Calculated properties

compound, symmetry, system, theory, C44 [GPa], ν (Hill average), longitudinal wave speed cL in a polycrystal [km s⁻¹], transverse wave speed cT in a polycrystalline solid [km s⁻¹], θD from the mean sound velocity [K]
Mo₅W₄Al, P4/mmm, on the lattice of Ta5W4Al, EAM (force field), 89.45, 0.268, 4.796, 2.700, 347.3